At the LAK on r²SCAN geometries level, an H atom (neighbours Ga at 1.57 Å (which has 3 O), In at 2.00 Å (4 O); nearest O at 2.44 and 2.45 Å) at an O vacancy holding two H (charge 0; as two H on metals; the missing O was bonded to 1 In, 1 Ga and 2 Zn; nearest metals In at 1.9 Å, Ga at 2.0 Å, Zn at 2.1 Å, Zn at 2.2 Å and Zn at 3.6 Å) in amorphous In-Ga-Zn oxide (In:Ga:Zn = 2:1:1) (remark: such values missed their lab check, which had only other elements; a learned potential made the glass) shows a quadrupolar coupling C_Q(²H) of 0.083 MHz and a quadrupolar asymmetry parameter η$_{Q}$ of 0.32.

According to LAK on r²SCAN geometries, an H atom (neighbours Zn at 1.70 Å (which has 3 O), In at 1.98 Å (4 O); nearest O at 2.54 and 2.55 Å) at an O vacancy holding one H (charge +1; as H on metal; the missing O was bonded to 1 In and 4 Zn; nearest metals Zn at 1.8 Å, Zn at 2.2 Å, In at 2.2 Å, Zn at 2.6 Å and Zn at 2.7 Å) in amorphous indium-zinc oxide (1:5 In:Zn) (remark: such values missed their lab check, which had only other elements; a learned potential made the glass) has a quadrupolar coupling C_Q(²H) of 0.061 MHz and a quadrupolar asymmetry parameter η$_{Q}$ of 0.13.

According to HSE06 on r²SCAN geometries, an H atom (neighbours In at 1.83 Å (which has 5 O), Zn at 2.01 Å (4 O); nearest O at 2.55 and 2.61 Å) at interstitial H (charge -1; as H on metal; nearest metals In at 1.8 Å, Zn at 2.0 Å, Zn at 2.4 Å, Zn at 2.5 Å and In at 3.2 Å) in amorphous InGaZnO$_{4}$ with a low mass density of 5.24 g cm⁻³ (remark: such values missed their lab check, which had only other elements; a learned potential made the glass; usually not the lowest form at this charge) has a quadrupolar coupling C_Q(²H) of 0.038 MHz and a quadrupolar asymmetry parameter η$_{Q}$ of 0.53.

According to DFT (r2SCAN), an H atom (neighbours In at 1.87 Å (which has 5 O), In at 2.23 Å (5 O), In at 2.25 Å (4 O); nearest O at 2.52 and 2.59 Å) at an O vacancy holding one H (charge -1; as H on metal; the missing O was bonded to 4 In; nearest metals In at 1.8 Å, In at 2.0 Å, In at 2.6 Å, In at 2.8 Å and In at 3.4 Å) in In-Ga-Zn oxide (amorphous, 4:1:1 metal atomic ratio) (remark: such values missed their lab check, which had only other elements; a learned potential made the glass; it may ionize in a larger cell; metals trap two of the electrons, and in HSE06 such forms are almost never as stable as charge +1) has a quadrupolar coupling C_Q(²H) of 0.029 MHz and a quadrupolar asymmetry parameter η$_{Q}$ of 0.53.